Calculated properties

Calculations on AgAl3As2Te2 (space group P-4m2, No. 115) with a search for surface states (r2SCAN) yield a calculated reach of empty surface states into the gap of 0.00 eV, a calculated reach of filled surface states into the gap of 0.00 eV and a calculated part of the gap that surface states fill of 0.00 eV.

With a search for surface states (r2SCAN), we obtain for Ag3PTe4 (space group Pmn2_1, No. 31) (remark: may differ on a face or cut of like energy; a narrow gap among heavy atoms, without spin-orbit coupling) a calculated reach of empty surface states into the gap of 0.00 eV, a calculated reach of filled surface states into the gap of 0.00 eV and a calculated part of the gap that surface states fill of 0.00 eV.

Calculations on rock salt indium nitride with a search for surface states (r2SCAN) yield a calculated reach of empty surface states into the gap of 0.32 eV, a calculated reach of filled surface states into the gap of 0.07 eV and a calculated part of the gap that surface states fill of 0.39 eV.

With a search for surface states (r2SCAN), we obtain for cubic pyrochlore scandium pyrogermanate a calculated reach of empty surface states into the gap of 0.11 eV, a calculated reach of filled surface states into the gap of 1.21 eV and a calculated part of the gap that surface states fill of 1.31 eV.

Calculations on Ca2YW2O8(AsO4) (space group I41/a) with a search for surface states (r2SCAN) yield a calculated reach of empty surface states into the gap of 0.01 eV, a calculated reach of filled surface states into the gap of 0.00 eV and a calculated part of the gap that surface states fill of 0.01 eV.

Calculations on Cu2MgSiS4 (space group Pmn21) with a search for surface states (r2SCAN+rVV10) yield a calculated reach of empty surface states into the gap of 0.00 eV, a calculated reach of filled surface states into the gap of 0.00 eV and a calculated part of the gap that surface states fill of 0.00 eV.

Calculations on SrThN2 (space group R-3m, No. 166) with a search for surface states (r2SCAN) yield a calculated reach of empty surface states into the gap of 0.00 eV, a calculated reach of filled surface states into the gap of 0.00 eV and a calculated part of the gap that surface states fill of 0.00 eV.

Calculations on SrAs2O6 (space group P-31m, No. 162) with a search for surface states (r2SCAN) (remark: may differ on a face or cut of like energy) yield a calculated reach of empty surface states into the gap of 0.00 eV, a calculated reach of filled surface states into the gap of 0.76 eV and a calculated part of the gap that surface states fill of 0.76 eV.

With a search for surface states (r2SCAN), we obtain for Ca2BiO2(AsO4) (space group Cmc2_1, No. 36) (remark: may differ on a face or cut of like energy) a calculated reach of empty surface states into the gap of 0.21 eV, a calculated reach of filled surface states into the gap of 0.00 eV and a calculated part of the gap that surface states fill of 0.21 eV.

Calculations on Ca5ZnO6 (space group C2/m) with a search for surface states (r2SCAN) (remark: may differ on a face or cut of like energy) yield a calculated reach of empty surface states into the gap of 0.66 eV, a calculated reach of filled surface states into the gap of 0.16 eV and a calculated part of the gap that surface states fill of 0.82 eV.

Calculations on strontium uranate (space group R-3m, No. 166) with a search for surface states (r2SCAN) yield a calculated reach of empty surface states into the gap of 0.00 eV, a calculated reach of filled surface states into the gap of 0.07 eV and a calculated part of the gap that surface states fill of 0.07 eV.

With a search for surface states (r2SCAN), we obtain for ScGaO3 (space group P6_3cm, No. 185) a calculated reach of empty surface states into the gap of 0.10 eV, a calculated reach of filled surface states into the gap of 0.17 eV and a calculated part of the gap that surface states fill of 0.27 eV.

Calculations on TlHoTe2 (space group R-3m, No. 166) with a search for surface states (r2SCAN+rVV10) (remark: a narrow gap among heavy atoms, without spin-orbit coupling; 4f levels left out) yield a calculated reach of empty surface states into the gap of 0.00 eV, a calculated reach of filled surface states into the gap of 0.00 eV and a calculated part of the gap that surface states fill of 0.00 eV.

With a search for surface states (r2SCAN), we obtain for CaHfN2 (space group R-3m, No. 166) a calculated reach of empty surface states into the gap of 0.00 eV, a calculated reach of filled surface states into the gap of 0.06 eV and a calculated part of the gap that surface states fill of 0.06 eV.

Calculations on calcium pyrovanadate (space group P-1, No. 2) with a search for surface states (r2SCAN) (remark: may differ on a face or cut of like energy) yield a calculated reach of empty surface states into the gap of 0.05 eV, a calculated reach of filled surface states into the gap of 0.24 eV and a calculated part of the gap that surface states fill of 0.29 eV.

With a search for surface states (r2SCAN), we obtain for GaAl2As3 (space group Cc, No. 9) (remark: may differ on a face or cut of like energy) a calculated reach of empty surface states into the gap of 0.54 eV, a calculated reach of filled surface states into the gap of 0.00 eV and a calculated part of the gap that surface states fill of 0.54 eV.

Calculations on InTa3O9 (space group P2_1/m, No. 11) with a search for surface states (r2SCAN) yield a calculated reach of empty surface states into the gap of 0.00 eV, a calculated reach of filled surface states into the gap of 0.66 eV and a calculated part of the gap that surface states fill of 0.66 eV.

With a search for surface states (r2SCAN), we obtain for β-tin tetraborate a calculated reach of empty surface states into the gap of 1.24 eV, a calculated reach of filled surface states into the gap of 0.00 eV and a calculated part of the gap that surface states fill of 1.24 eV.

Calculations on InSbTe (space group Pnma) with a search for surface states (r2SCAN+rVV10) yield a calculated reach of empty surface states into the gap of 0.00 eV, a calculated reach of filled surface states into the gap of 0.00 eV and a calculated part of the gap that surface states fill of 0.00 eV.

With a search for surface states (r2SCAN+rVV10), we obtain for Ag3PSe4 (space group Pmn2_1, No. 31) a calculated reach of empty surface states into the gap of 0.00 eV, a calculated reach of filled surface states into the gap of 0.09 eV and a calculated part of the gap that surface states fill of 0.09 eV.

With a search for surface states (r2SCAN), we obtain for LuGa(BO3)2 (space group R-3) a calculated reach of empty surface states into the gap of 0.35 eV, a calculated reach of filled surface states into the gap of 0.51 eV and a calculated part of the gap that surface states fill of 0.86 eV.

With a search for surface states (r2SCAN), we obtain for beta-strontium cyanamide a calculated reach of empty surface states into the gap of 0.00 eV, a calculated reach of filled surface states into the gap of 0.20 eV and a calculated part of the gap that surface states fill of 0.20 eV.

Calculations on Ag2GeS3 (space group Cmc2_1, No. 36) with a search for surface states (r2SCAN+rVV10) yield a calculated reach of empty surface states into the gap of 0.00 eV, a calculated reach of filled surface states into the gap of 0.00 eV and a calculated part of the gap that surface states fill of 0.00 eV.

Calculations on Ag3ZnF6 (space group P2_1/c, No. 14) with a search for surface states (r2SCAN) yield a calculated reach of empty surface states into the gap of 0.00 eV, a calculated reach of filled surface states into the gap of 0.06 eV and a calculated part of the gap that surface states fill of 0.06 eV.

Calculations on Cd3BeS4 (space group I-42m, No. 121) with a search for surface states (r2SCAN) (remark: may differ on a face or cut of like energy) yield a calculated reach of empty surface states into the gap of 0.00 eV, a calculated reach of filled surface states into the gap of 0.00 eV and a calculated part of the gap that surface states fill of 0.00 eV.

Calculations on ZnInAsTe (space group R3m) with a search for surface states (r2SCAN) (remark: may differ on a face or cut of like energy; a narrow gap among heavy atoms, without spin-orbit coupling) yield a calculated reach of empty surface states into the gap of 0.00 eV, a calculated reach of filled surface states into the gap of 0.05 eV and a calculated part of the gap that surface states fill of 0.05 eV.

Calculations on Pb6SiO8 (space group F-43m, No. 216) with a search for surface states (r2SCAN) (remark: the crystal distorts in a learned potential) yield a calculated reach of empty surface states into the gap of 0.00 eV, a calculated reach of filled surface states into the gap of 0.08 eV and a calculated part of the gap that surface states fill of 0.08 eV.

With a search for surface states (r2SCAN), we obtain for zinc blende cadmium sulphide a calculated reach of empty surface states into the gap of 0.00 eV, a calculated reach of filled surface states into the gap of 0.01 eV and a calculated part of the gap that surface states fill of 0.01 eV.

With a search for surface states (r2SCAN), we obtain for Sr2ZnUO6 (space group P21/c) (remark: may differ on a face or cut of like energy) a calculated reach of empty surface states into the gap of 0.02 eV, a calculated reach of filled surface states into the gap of 0.36 eV and a calculated part of the gap that surface states fill of 0.38 eV.

Calculations on Cd3ZnTe4 (space group I-42m) with a search for surface states (r2SCAN) yield a calculated reach of empty surface states into the gap of 0.00 eV, a calculated reach of filled surface states into the gap of 0.00 eV and a calculated part of the gap that surface states fill of 0.00 eV.

Calculations on SrLa2O4 (space group Fd-3m, No. 227) with a search for surface states (r2SCAN) yield a calculated reach of empty surface states into the gap of 0.52 eV, a calculated reach of filled surface states into the gap of 0.50 eV and a calculated part of the gap that surface states fill of 1.03 eV.

Calculations on Cu2CdSiTe2S2 (space group C2, No. 5) with a search for surface states (r2SCAN) yield a calculated reach of empty surface states into the gap of 0.00 eV, a calculated reach of filled surface states into the gap of 0.00 eV and a calculated part of the gap that surface states fill of 0.00 eV.